rhombohedral sodium yttrium oxide (NaYO2) [R-3m, No. 166], temperature: 300
functional: Boltzmann equation in r2SCAN
average κL (r2SCAN, 300 K): 8.3 W/(m·K)
lowest principal lattice thermal conductivity at room temperature from the phonon Boltzmann equation with r2SCAN force constants: 4.30 W/(m·K)
lattice thermal conductivity anisotropy ratio κ_max/κ_min at room temperature (BTE, r2SCAN): 2.39
⟨Γ/ω⟩ (phonon BTE, r2SCAN, 300 K): 2.27 %
Wigner coherence term as a fraction of the total lattice thermal conductivity at room temperature (r2SCAN, Boltzmann transport): 2.49 %

CaTa2O4 [Cmm2], temperature: 300
functional: Boltzmann equation in r2SCAN
average κL (r2SCAN, 300 K): 34.3 W/(m·K)
lowest principal lattice thermal conductivity at room temperature from the phonon Boltzmann equation with r2SCAN force constants: 10.94 W/(m·K)
lattice thermal conductivity anisotropy ratio κ_max/κ_min at room temperature (BTE, r2SCAN): 4.24
⟨Γ/ω⟩ (phonon BTE, r2SCAN, 300 K): 0.55 %
Wigner coherence term as a fraction of the total lattice thermal conductivity at room temperature (r2SCAN, Boltzmann transport): 0.71 %

cubic Ra2Sn [Fm-3m, No. 225], temperature: 300
functional: Boltzmann equation in r2SCAN
average κL (r2SCAN, 300 K): 1.93 W/(m·K)
lowest principal lattice thermal conductivity at room temperature from the phonon Boltzmann equation with r2SCAN force constants: 1.93 W/(m·K)
lattice thermal conductivity anisotropy ratio κ_max/κ_min at room temperature (BTE, r2SCAN): 1.00
⟨Γ/ω⟩ (phonon BTE, r2SCAN, 300 K): 3.19 %
Wigner coherence term as a fraction of the total lattice thermal conductivity at room temperature (r2SCAN, Boltzmann transport): 2.72 %

tetragonal Th2Ta2ON4S2 [I4/mmm, No. 139], temperature: 300
functional: Boltzmann equation in r2SCAN
average κL (r2SCAN, 300 K): 10.9 W/(m·K)
lowest principal lattice thermal conductivity at room temperature from the phonon Boltzmann equation with r2SCAN force constants: 4.23 W/(m·K)
lattice thermal conductivity anisotropy ratio κ_max/κ_min at room temperature (BTE, r2SCAN): 3.38
⟨Γ/ω⟩ (phonon BTE, r2SCAN, 300 K): 1.28 %
Wigner coherence term as a fraction of the total lattice thermal conductivity at room temperature (r2SCAN, Boltzmann transport): 2.43 %

chalcopyrite Ga0.5Al0.5As [I-42d, No. 122], temperature: 300
functional: Boltzmann equation in r2SCAN
average κL (r2SCAN, 300 K): 39.6 W/(m·K)
lowest principal lattice thermal conductivity at room temperature from the phonon Boltzmann equation with r2SCAN force constants: 39.08 W/(m·K)
lattice thermal conductivity anisotropy ratio κ_max/κ_min at room temperature (BTE, r2SCAN): 1.02
⟨Γ/ω⟩ (phonon BTE, r2SCAN, 300 K): 0.35 %
Wigner coherence term as a fraction of the total lattice thermal conductivity at room temperature (r2SCAN, Boltzmann transport): 0.54 %
experiment: Ga0.5Al0.5As (alloy, F-43m): thermal conductivity 11 W/(m K) (alloy)

KBaBi [F-43m], temperature: 300
functional: Boltzmann equation in r2SCAN
average κL (r2SCAN, 300 K): 2.69 W/(m·K)
lowest principal lattice thermal conductivity at room temperature from the phonon Boltzmann equation with r2SCAN force constants: 2.69 W/(m·K)
lattice thermal conductivity anisotropy ratio κ_max/κ_min at room temperature (BTE, r2SCAN): 1.00
⟨Γ/ω⟩ (phonon BTE, r2SCAN, 300 K): 1.87 %
Wigner coherence term as a fraction of the total lattice thermal conductivity at room temperature (r2SCAN, Boltzmann transport): 1.24 %

tetragonal K2NiH4 [I4/mmm, No. 139], temperature: 300
functional: Boltzmann equation in r2SCAN
average κL (r2SCAN, 300 K): 3.87 W/(m·K)
lowest principal lattice thermal conductivity at room temperature from the phonon Boltzmann equation with r2SCAN force constants: 3.86 W/(m·K)
lattice thermal conductivity anisotropy ratio κ_max/κ_min at room temperature (BTE, r2SCAN): 1.01
⟨Γ/ω⟩ (phonon BTE, r2SCAN, 300 K): 7.10 %
Wigner coherence term as a fraction of the total lattice thermal conductivity at room temperature (r2SCAN, Boltzmann transport): 6.00 %

orthorhombic magnesium ditelluride (MgTe2) [Pnnm, No. 58], temperature: 300
functional: Boltzmann equation in r2SCAN
average κL (r2SCAN, 300 K): 3.47 W/(m·K)
lowest principal lattice thermal conductivity at room temperature from the phonon Boltzmann equation with r2SCAN force constants: 2.58 W/(m·K)
lattice thermal conductivity anisotropy ratio κ_max/κ_min at room temperature (BTE, r2SCAN): 1.92
⟨Γ/ω⟩ (phonon BTE, r2SCAN, 300 K): 2.40 %
Wigner coherence term as a fraction of the total lattice thermal conductivity at room temperature (r2SCAN, Boltzmann transport): 2.25 %

calcite CaCO3 [R-3c], temperature: 300
functional: Boltzmann equation in r2SCAN
average κL (r2SCAN, 300 K): 2.79 W/(m·K)
lowest principal lattice thermal conductivity at room temperature from the phonon Boltzmann equation with r2SCAN force constants: 2.72 W/(m·K)
lattice thermal conductivity anisotropy ratio κ_max/κ_min at room temperature (BTE, r2SCAN): 1.08
⟨Γ/ω⟩ (phonon BTE, r2SCAN, 300 K): 5.90 %
Wigner coherence term as a fraction of the total lattice thermal conductivity at room temperature (r2SCAN, Boltzmann transport): 19.00 %
experiment: thermal conductivity 3.6 W/(m K) (calcite, average value)

rhombohedral ZrTiRu2Rh2Al2 [R3m, No. 160], temperature: 300
functional: Boltzmann equation in r2SCAN
remark: without scattering by electrons
average κL (r2SCAN, 300 K): 20.5 W/(m·K)
lowest principal lattice thermal conductivity at room temperature from the phonon Boltzmann equation with r2SCAN force constants: 20.38 W/(m·K)
lattice thermal conductivity anisotropy ratio κ_max/κ_min at room temperature (BTE, r2SCAN): 1.01

wurtzite cadmium monosulfide, temperature: 300
functional: Boltzmann equation in r2SCAN
average κL (r2SCAN, 300 K): 13.4 W/(m·K)
lowest principal lattice thermal conductivity at room temperature from the phonon Boltzmann equation with r2SCAN force constants: 12.91 W/(m·K)
lattice thermal conductivity anisotropy ratio κ_max/κ_min at room temperature (BTE, r2SCAN): 1.10
⟨Γ/ω⟩ (phonon BTE, r2SCAN, 300 K): 0.78 %
Wigner coherence term as a fraction of the total lattice thermal conductivity at room temperature (r2SCAN, Boltzmann transport): 0.30 %
experiment: thermal conductivity 0.2 W/(cm K), or 20 W/(m K) (300 K)

orthorhombic ZnBe2Te3 [Cmc2_1, No. 36], temperature: 300
functional: Boltzmann equation in r2SCAN
average κL (r2SCAN, 300 K): 18.0 W/(m·K)
lowest principal lattice thermal conductivity at room temperature from the phonon Boltzmann equation with r2SCAN force constants: 16.86 W/(m·K)
lattice thermal conductivity anisotropy ratio κ_max/κ_min at room temperature (BTE, r2SCAN): 1.15
⟨Γ/ω⟩ (phonon BTE, r2SCAN, 300 K): 0.58 %
Wigner coherence term as a fraction of the total lattice thermal conductivity at room temperature (r2SCAN, Boltzmann transport): 0.67 %